{"formula": "cubic ScS(100) on cubic Si(100)", "xc": "r2SCAN+rVV10", "remark": "this method failed a lab check: work of separation", "interface separation energy [J/m^2]": 1.27}
{"formula": "cubic CoAl(110) on cubic CaO(100)", "xc": "r2SCAN+rVV10", "remark": "this method failed a lab check: work of separation", "interface separation energy [J/m^2]": 0.788}